DFT results

1. Cu₅Si₂Se₇ [C2, monoclinic]: r2SCAN plasma frequency ω_p 1.77 eV, r.m.s. Fermi speed 2.32 ×10⁵ m/s, resistivity–mean free path product (ρλ) 40.0 ×10⁻¹⁶ Ω m², smallest principal plasma frequency 1.38 eV, maximum plasma frequency 2.02 eV, ρ_0λ along the best axis 30.7 ×10⁻¹⁶ Ω m²